When the (11-20) surface of La2MgSiO6 (space group R-3) is calculated with r2SCAN meta-GGA (remark: may be polar), the surface energy is 2.61 J/m2.